DFT results

Al<sub>2</sub>Ga<sub>2</sub>NP<sub>3</sub> in Cm, (010) slab, 7.3 Å thick film by r2SCAN+SOC -> surface energy 0.80 J/m²
W<sub>6</sub>Ta<sub>5</sub>Ti in Immm, (001) slab, 20.3 Å thick film by r2SCAN+SOC -> surface energy 3.05 J/m²
Pb<sub>6</sub>SeS<sub>5</sub> in P-62m by r2SCAN0 -> calculated band gap 1.06 eV
AlNaSe<sub>2</sub> in C2/c, point defect I<sub>Se</sub>, 1 out of 16 by PBEsol+D3(BJ) (remark: doubtful: the moment doesn't fit the electron count, so bands are partly filled on this k-mesh) -> net spin moment of the cell 0.889 μB, largest spin moment on one atom 0.183 μB
Ga<sub>3</sub>ZnLa in P2<sub>1</sub>/m by GGA-PBEsol -> bulk modulus 75 GPa
Zn<sub>8</sub>LaMg<sub>4</sub> in C2/m, point defect V<sub>Zn</sub><sup>×</sup> (site 2 of 4), supercell size: 26 atoms by r²SCAN -> mean outward shift of the defect site's first shell of neighbours -0.046 Å, largest shift of a host atom 0.099 Å
MoWNbS<sub>6</sub> in P3m1, point defect Ta<sub>Nb</sub>, 1 out of 4 by rVV10 (remark: doubtful: the cells may differ in a second way, such as a distortion that only some of them made, so their differences needn't come from the stated change) -> density of states within about 0.4 eV of the Fermi level 0.262 states/eV per atom
Pt<sub>3</sub>SrSi<sub>2</sub> in P6<sub>3</sub>/mmc, point defect Ir<sub>Pt</sub> (7-fold site), 1 out of 18 by r²SCAN -> lattice constant a 4.197 Å, lattice constant c 14.55 Å, mean distance from the doped site to its 7 nearest neighbours 2.571 Å, change in volume per atom -0.136 %